{"formula": "lead(II) formate", "sg": "P212121, No. 19", "xc": "r2SCAN+rVV10", "calculated VBM–CBM gap [eV]": 4.1}
{"formula": "nitrogen oxychloride", "sg": "P21/c, No. 14", "xc": "the Bethe-Salpeter equation for an X-ray absorption spectrum (on r2SCAN's bands)", "σ_abs at the first N K-edge XAS peak (BSE) [Mb]": 14.24}
{"formula": "CuAlTeS", "sg": "I212121, No. 24", "case": "temperature: 300", "xc": "DFT-r2SCAN", "r2SCAN BTE lattice thermal conductivity along c at 300 K [W/mK]": 4.10}
{"formula": "BeAl2S4", "sg": "I-4, No. 82", "case": "temperature: 300", "xc": "DFT-r2SCAN", "r2SCAN BTE lattice thermal conductivity along c at 300 K [W/mK]": 26.67}
{"formula": "Sc3Rh2Ge3", "sg": "Cmcm, No. 63", "xc": "Meep, on r2SCAN", "wire-grid polarizer extinction ratio at 365 nm [dB]": 30.2, "transmission of the wire grid at 365 nm [%]": 65}
{"formula": "As16S17", "sg": "P1, No. 1", "xc": "r2SCAN+rVV10", "average volume per atom [Å³/atom]": 26}
{"formula": "Hf2Ta2C3", "sg": "R-3m, No. 166", "xc": "DFT-r2SCAN", "average volume per atom [Å³/atom]": 13}
{"formula": "TlAs", "sg": "F-43m, No. 216", "xc": "Boltzmann equation in r2SCAN", "fractional contribution of intermode tunnelling to κ_ph at T = 300 K from the phonon Boltzmann equation in r2SCAN [%]": 1.00, "mean relative phonon linewidth at 300 K (BTE, r2SCAN) [%]": 0.80}
{"formula": "Ta2GaSb3(110) surface", "sg": "P-4m2, No. 115", "xc": "DFT-r2SCAN", "surface formation energy [J m⁻²]": 1.1}
{"formula": "Co4Ni3", "sg": "P63/m", "case": "(12-31) surface", "xc": "r2SCAN+rVV10", "E_vac − E_F [eV]": 4.9}
{"formula": "Li2Cu3", "sg": "I4/mmm", "xc": "Meep, on r2SCAN", "wire-grid polarizer extinction ratio at 193 nm [dB]": 1.0, "transmission of the wire grid at 193 nm [%]": 15}
{"formula": "AgMg2GaS4", "sg": "I-42m, No. 121", "xc": "strained cells' stresses (r2SCAN+rVV10)", "AMSET input longitudinal modulus [GPa]": 93}
{"formula": "Ca2Mg2CuAs3", "sg": "P63/mmc, No. 194", "xc": "r2SCAN+rVV10", "enthalpy of formation [eV/atom]": -1.1}
{"formula": "Mg2Ru3O8", "sg": "C2/m, No. 12", "xc": "DFT-r2SCAN", "calculated VBM–CBM gap [eV]": 0.3}
{"formula": "Na2ThF6", "sg": "P321, No. 150", "xc": "DFT-r2SCAN", "average volume per atom [Å³/atom]": 13}
{"formula": "GaAlSb2", "sg": "R3m", "xc": "HSE06+D3", "calculated minimum vertical gap between the valence and conduction bands [eV]": 1.21, "calculated SOC-corrected band gap [eV]": 0.98, "theoretical density [g/cm^3]": 5.07, "formation energy ΔE_cp relative to the most competing phases [meV per atom]": 4}
{"formula": "Ta3NbC", "sg": "C2/m, No. 12", "xc": "DFT-r2SCAN", "enthalpy of formation [eV/atom]": -0.3}
{"formula": "YCr2AsO8", "sg": "Cm, No. 8", "xc": "r2SCAN+U", "enthalpy of formation [eV/atom]": -2.1}
{"formula": "barium nickelate", "sg": "P63cm, No. 185", "xc": "DFT-r2SCAN", "r2SCAN high-frequency relative permittivity": 5.57}
{"formula": "MnCo5Ga4", "sg": "P4/mmm, No. 123", "xc": "DFT-r2SCAN", "modulus of elasticity in shear [GPa]": 92, "E-modulus [GPa]": 236}
{"formula": "Tm2C2Te", "sg": "C2/m, No. 12", "case": "temperature: 300", "xc": "r2SCAN+rVV10", "Γ_4ph/Γ_total of heat-carrying phonons at 300 K (r2SCAN, BTE) [%]": 12.8, "r2SCAN BTE mean free path Λ_50 at 50% thermal conductivity accumulation at 300 K [nm]": 23.3, "increase in lattice thermal conductivity on isotopic purification at 300 K (dispersion-corrected r2SCAN) [%]": 2.33}
{"formula": "Ta2Si", "sg": "I4/mcm", "xc": "r2SCAN, intrinsic part, bands filled at 300 K", "r2SCAN spin Hall conductivity with spin polarization parallel to the spin current [ħ/e S/cm]": 48, "spin Hall conductivity σ_SH from the r2SCAN meta-GGA [ħ/e S/cm]": -1281}
{"formula": "Ti2GeSi3", "sg": "Pmmn", "case": "elements: metals", "xc": "DFT-r2SCAN", "minimum anti-site pair energy [eV]": -0.02}
{"formula": "K2CoO2", "sg": "P21/c", "xc": "r2SCAN+U with the gap of HSE06, with independent particles", "extinction coefficient κ of the film at a wavelength of 365 nm": 0.00, "refractive index n of the film at 365 nm": 1.90}
{"formula": "Ga2Al4O9", "sg": "C2/m, No. 12", "xc": "r2SCAN with independent particles and HSE06's gap", "Abbe number": 65.1, "spread in the absorption edge across light polarizations [eV]": 0.75, "high-frequency dielectric constant ε_∞ in the independent-particle approximation": 3.02, "theoretical maximum solar cell efficiency for a film 500 nm thick [%]": 0.0, "linear absorption coefficient at a wavelength of 589 nm [per μm]": 0.00}
{"formula": "Ba2ZnS3", "sg": "Pnma", "case": "(101) surface", "xc": "DFT-r2SCAN", "surface formation energy [J m⁻²]": 0.6}
{"formula": "Mg3MoN4", "sg": "Pmn21", "xc": "r2SCAN with the gap of HSE06, with independent particles", "largest principal refractive index at 532 nm": 2.42}
{"formula": "Ag2GeS3", "sg": "Cmc21, No. 36", "case": "temperature: 600", "xc": "Boltzmann equation in the hybrid HSE06", "average phonon linewidth as a percentage of frequency at 600 K from a BTE calculation at the HSE06 level [%]": 20.83}
{"formula": "Ti2TaMo2", "sg": "R-3m, No. 166", "xc": "DFT-r2SCAN", "remark": "the magnetic order is undecided", "largest atom-resolved magnetic moment [μB]": 0.10, "μ_0M [T]": 0.04, "magnitude of the spin polarization at the Fermi level [%]": 3, "lowest energy among non-FM spin configurations, referenced to FM [meV per magnetic atom]": 0.0}
{"formula": "Ga6Se7", "sg": "P21/m, No. 11", "xc": "DFT-HSE06", "calculated minimum vertical gap between the valence and conduction bands [eV]": 1.53}
{"formula": "CdSc2Se4", "sg": "Fd-3m, No. 227", "xc": "r2SCAN's bands fitted to HSE06's (with spin-orbit coupling)", "SOC-included HSE06 gap of the input bands [eV]": 1.20}
{"formula": "NaBaY(BO3)2", "sg": "R-3, No. 148", "xc": "DFT-r2SCAN", "average volume per atom [Å³/atom]": 13}